Simulation summary

Nb8Ir (I4/mmm) by PBEsol => compression modulus 206 GPa
Cd4HgSTe4 (R3m, rhombohedral) by Stillinger-Weber (force field) => compression modulus 46 GPa
Ba2Al3GaSe8 (Pm, monoclinic) by PET-MAD-S 1.6 (machine-learned potential) => compression modulus 30 GPa
Rh3Ni4 (I4/mmm, tetragonal) by SevenNet-l3i5 (machine-learned potential) => compression modulus 243 GPa
Tl3Al3Se4Te2 (Cm) by PET-OMAD-S+D3(BJ) (machine-learned potential) => compression modulus 33 GPa
Au2Cu2SnSb (I4mm, tetragonal) by PBEsol => compression modulus 109 GPa
Ag2In2S3O (Pm) by r²SCAN => compression modulus 51 GPa
SrNiSi2 (R-3m, rhombohedral) by MACE-MPA-0 (machine-learned potential) => compression modulus 83 GPa
Pt2CuIn4 (R-3m, rhombohedral) by PBEsol => compression modulus 97 GPa
Au6Ag5Cu (Immm, orthorhombic) by EAM (force field) => compression modulus 142 GPa
Ga2PbBr6 (R3, rhombohedral) by r²SCAN+D3(BJ) => compression modulus 9 GPa
Zr12Al5InN6 (P-62m, hexagonal) by PET-OMat-S (machine-learned potential) => compression modulus 128 GPa
Hf2Zr2NbN5 (Imm2, orthorhombic) by PET-OMAD-S (machine-learned potential) => compression modulus 258 GPa
Sr2CaAs2O8 (R-3m, rhombohedral) by MACE-MPA-0 (machine-learned potential) => compression modulus 88 GPa
TiTa5Al2C4 (P-3m1, trigonal) by PBEsol => compression modulus 226 GPa
IrCoNi2Al4 (I4mm, tetragonal) by PET-OMat-S (machine-learned potential) => compression modulus 175 GPa